Formula; Space group; Theory; D(E_F) [per eV per atom]
Sr4SbAsN; Cmcm; r2SCAN+rVV10; 0.49
AlMoTi2; Fm-3m, #225; r2SCAN; 0.74
RhCuZn2; P4/mmm; r2SCAN; 0.20
Sn3CuBa2; Fmmm, #69; r2SCAN; 0.20
Ti9La4Si4O30; C2/m, #12; r2SCAN+U; 0.040
Ir3MnY2Si4; P-4m2, #115; r2SCAN; 0.51
NiAgCa2N2; Pmmm, #47; r2SCAN; 0.21
Ti2Te; Cmcm, #63; r2SCAN; 0.60